Simulation summary

With MS-B86bl, we obtain for rhombohedral Cu1 Ga1 La1 Ni1(11-20) surface in No. 160 (thickness t = 8.4 Å) a work function Φ of 3.44 eV.
With HSE06, we obtain for orthorhombic As1 P1 V1 W1(0 1 0) surface in No. 31 (thickness t = 5.7 Å) a work function Φ of 4.99 eV.
With HSE06, we obtain for rhombohedral Sb1 Te1 Y2(11-20) surface in No. 166 (thickness t = 8.6 Å) a work function Φ of 3.33 eV.
Calculations on the (110) surface of In5As2Sb3 in C2/m (7.8 Å film) with r²SCAN (remark: doubtful) yield a work function Φ of 4.39 eV.
With r2SCAN+SOC, we obtain for tetragonal Ta5 W1(1 1 0) surface in No. 123 (thickness t = 6.9 Å) a work function Φ of 4.85 eV.
Calculations on tetragonal Ca1 In2 Pd4(1 0 0) surface in No. 140 (thickness t = 7.9 Å) with r²SCAN yield a work function Φ of 4.28 eV.
With PBEsol, we obtain for a neutral Se vacancy (6-fold site) in a sheet of In3 Se4 (simulation box of 28 atoms) (remark: doubtful) a work function Φ of 4.98 eV.
With HSEsol, we obtain for rhombohedral Co3 Fe4(0001) surface in No. 166 (thickness t = 5.7 Å) a work function Φ of 4.05 eV.
Calculations on hexagonal C2 Hf4 In1 Sb1(11-20) surface in No. 187 (thickness t = 5.0 Å) with LDA yield a work function Φ of 3.79 eV.
With LDA, we obtain for a freestanding sheet of rhombohedral Sb1 Se2 in No. 166 (4 layers thick) (remark: doubtful: the result may have an error that comes from the set-up or the analysis) a work function Φ of 5.45 eV.
Calculations on orthorhombic Ga1 Hf2 Zn2(1 0 0) surface in No. 65 (thickness t = 10.5 Å) with PBEsol yield a work function Φ of 4.51 eV.
Calculations on a sheet of GeSeTe in Pmm2 (5 layers) with r2SCAN+rVV10 (remark: doubtful) yield a work function Φ of 4.64 eV.